At the r²SCAN level, Co21Ge2B6 (100) (space group Fm-3m, cubic) (terminated by a half-occupied layer of Ge, with B beneath) shows a surface energy of 2.32 J/m².

According to DD-RSH-CAM, interstitial N in Si2(CN2)N2 (space group Aea2) has a triple acceptor level (-3/-2) above Ev of 5.84 eV and a triple acceptor level (-3/-2) below Ec of 1.62 eV.